The etch step (*Si)SiF3 + HF(g) → *SiH + SiF4(g) (HF breaking the last Si-Si back bond; once the site has reacted with 2 HF) on Si(110) with a monolayer of H (one on each outermost Si atom) (in-plane cell area of 1.25 nm²) was studied in r²SCAN+rVV10, where its Si-F distance at the transition state (a bond that the reaction forms) equals 1.89 Å, its Si-H distance at the transition state (a bond that the reaction forms) equals 1.93 Å, its F-H distance at the transition state (a bond that the reaction breaks) equals 1.11 Å, its Si-Si distance at the transition state (a bond that the reaction breaks) equals 2.77 Å and its lower bound on the transition state's imaginary frequency equals 798 cm-1. Within r²SCAN+rVV10, the etch step (*O)2SiF2 + CHF3(g) → (*O)SiF3 + *OCHF2 (CHF3 breaking the Si-O back bond; once the site has reacted with 1 HF) on α-cristobalite SiO<sub>2</sub>(101) with a surface F concentration of 4.9 × 10¹⁴ atoms/cm² (in-plane cell area of 1.63 nm²) is found to have a Si-F distance at the transition state (a bond that the reaction forms) of 1.67 Å, a O-C distance at the transition state (a bond that the reaction forms) of 2.36 Å, a F-C distance at the transition state (a bond that the reaction breaks) of 2.40 Å and a Si-O distance at the transition state (a bond that the reaction breaks) of 1.72 Å.